First-principles data

With r²SCAN+rVV10, we obtain for Y4BiTe3 (Pm-3m, cubic) a modulus of rigidity (G) of 32 GPa and a modulus of elasticity of 83 GPa. Calculations on elpasolite K2LiAlF6 with r²SCAN yield a modulus of rigidity (G) of 32 GPa and a modulus of elasticity of 80 GPa. With r²SCAN, we obtain for Sr3MoO6 (R-3, rhombohedral) a modulus of rigidity (G) of 38 GPa and a modulus of elasticity of 100 GPa. With r²SCAN, we obtain for LiVO3 (R-3) a modulus of rigidity (G) of 56 GPa and a modulus of elasticity of 141 GPa. Calculations on Bi3InSe6 (P21/m) with r²SCAN+rVV10 yield a modulus of rigidity (G) of 19 GPa and a modulus of elasticity of 48 GPa. Calculations on Zr4ZnGa3 (Pmm2, orthorhombic) with r²SCAN yield a modulus of rigidity (G) of 69 GPa and a modulus of elasticity of 174 GPa. With r²SCAN, we obtain for CaAu3In3 (Pmmn, orthorhombic) a modulus of rigidity (G) of 18 GPa and a modulus of elasticity of 50 GPa. With r²SCAN, we obtain for LiMgP (P-43m, cubic) a modulus of rigidity (G) of 43 GPa and a modulus of elasticity of 100 GPa. With GGA-PBEsol, we obtain for La2ZnSnBi3 (P-4m2, tetragonal) a modulus of rigidity (G) of 29 GPa and a modulus of elasticity of 75 GPa. With r²SCAN+rVV10, we obtain for AlSiSe3 (P-31m, trigonal) a modulus of rigidity (G) of 21 GPa and a modulus of elasticity of 54 GPa. With r²SCAN, we obtain for orthorhombic BaCu2S2 a modulus of rigidity (G) of 35 GPa and a modulus of elasticity of 91 GPa. With r²SCAN, we obtain for Ba4Nb2O9 (P321, trigonal) a modulus of rigidity (G) of 34 GPa and a modulus of elasticity of 90 GPa. With r²SCAN, we obtain for MgHgGe2P4 (I-4, tetragonal) a modulus of rigidity (G) of 38 GPa and a modulus of elasticity of 97 GPa. With r²SCAN, we obtain for Sc2CBi (P63/mmc, hexagonal) a modulus of rigidity (G) of 54 GPa and a modulus of elasticity of 137 GPa. With r²SCAN, we obtain for Pr4InGe3 (Pmm2, orthorhombic) a modulus of rigidity (G) of 40 GPa and a modulus of elasticity of 101 GPa. With LDA, we obtain for SiTe2 (P-3m1, trigonal) a modulus of rigidity (G) of 11 GPa and a modulus of elasticity of 30 GPa. Calculations on Mn3FeGe2 (Ibam) with r²SCAN yield a modulus of rigidity (G) of 30 GPa and a modulus of elasticity of 81 GPa. Calculations on cubic perovskite RbUO3 with r²SCAN+rVV10 yield a modulus of rigidity (G) of 76 GPa and a modulus of elasticity of 195 GPa. Calculations on SiSe (Cmc21, orthorhombic) with r²SCAN yield a modulus of rigidity (G) of 16 GPa and a modulus of elasticity of 38 GPa. With r²SCAN, we obtain for Ca3Al2O6 (R-3c) a modulus of rigidity (G) of 51 GPa and a modulus of elasticity of 133 GPa. Measurements on Ca3Al2O6 (Pa-3) find a Young's modulus of 145 GPa. With r²SCAN, we obtain for Bi4Ru6O19 (P1, triclinic) a modulus of rigidity (G) of 48 GPa and a modulus of elasticity of 121 GPa. Calculations on CaTi2N3 (P-3m1, trigonal) with GGA-PBEsol yield a modulus of rigidity (G) of 165 GPa and a modulus of elasticity of 398 GPa. With r²SCAN+rVV10, we obtain for hexagonal La2O2S a modulus of rigidity (G) of 54 GPa and a modulus of elasticity of 139 GPa. With r²SCAN, we obtain for CuCoS4 (P21/c) a modulus of rigidity (G) of 48 GPa and a modulus of elasticity of 124 GPa. Calculations on Cs3FeO3 (P21/c, monoclinic) with r²SCAN yield a modulus of rigidity (G) of 11 GPa and a modulus of elasticity of 30 GPa. With r²SCAN, we obtain for CsGdCdSe3 (Cmcm, orthorhombic) a modulus of rigidity (G) of 15 GPa and a modulus of elasticity of 37 GPa. Calculations on BeAs2 (I4122) with r²SCAN yield a modulus of rigidity (G) of 45 GPa and a modulus of elasticity of 109 GPa. Calculations on V3Fe (Pm-3n, cubic) with GGA-PBEsol yield a modulus of rigidity (G) of 104 GPa and a modulus of elasticity of 272 GPa. Calculations on AcPt2In4 (Pnma) with r²SCAN yield a modulus of rigidity (G) of 34 GPa and a modulus of elasticity of 90 GPa. Calculations on EuRhIn2 (Cmcm, orthorhombic) with r²SCAN yield a modulus of rigidity (G) of 26 GPa and a modulus of elasticity of 69 GPa. With r²SCAN, we obtain for Tb2ZrSe5 (Pnma, orthorhombic) a modulus of rigidity (G) of 39 GPa and a modulus of elasticity of 101 GPa. With r²SCAN, we obtain for Li2EuSiSe4 (I-42m) a modulus of rigidity (G) of 22 GPa and a modulus of elasticity of 56 GPa.